{"compound": "MnB₄ (manganese tetraboride)", "space_group": "Immm", "method": "r²SCAN", "maximum first-shell bond length around boron [angstrom]": 2.186}
{"compound": "GaBN2", "space_group": "Aem2", "system": "at 1 GPa", "method": "r2SCAN+rVV10", "maximum first-shell bond length around boron [angstrom]": 1.470, "volume change [%]": -2.263}